Computed values

## Hf5ScN6 (C2/m)
r2SCAN with the coupling to phonons results
Sommerfeld constant γ from r2SCAN: 13.11 mJ/(mol K²)

## TiZr4N5 (I4/m)
r2SCAN with the coupling to phonons results
Sommerfeld constant γ from r2SCAN: 17.45 mJ/(mol K²)

## HfNbC2 (R-3m)
r2SCAN with the coupling to phonons results
Sommerfeld constant γ from r2SCAN: 4.66 mJ/(mol K²)

## OsTbB2 (Pnma)
r2SCAN with the coupling to phonons results
Sommerfeld constant γ from r2SCAN: 5.28 mJ/(mol K²)